Formula	Symmetry	Case	Functional	Result
wurtzite AlN	P63mc	B on Al's site next to Mg on Al's site, charge 0, spin 1/2, about Cs symmetry, nucleus: Al with 4 N at 1.89 to 1.90 Å, 4.6 Å from the atom with the most spin, mean of 2 alike	hybrid DFT (HSE06)	quadrupole coupling constant CQ(²⁷Al) 1.03 MHz; EFG asymmetry parameter η 0.42; integrated spin magnetization in the atom's Voronoi volume 0.003 electrons; p-projected spin magnetization within the atom's PAW sphere 0.002 electrons; d-orbital spin population in the atom's PAW sphere 0.001 electrons
sapphire (alumina)	-	cobalt dopant on an aluminum site (CoAl), charge +1, spin 1/2, about C3 symmetry, nucleus: Al with 6 O at 1.84 to 2.04 Å, 3.57 Å from the atom with the most spin, mean of 3 alike	PBEsol on HSE06 geometries	quadrupole coupling constant CQ(²⁷Al) 3.21 MHz; integrated spin magnetization in the atom's Voronoi volume 0.001 electrons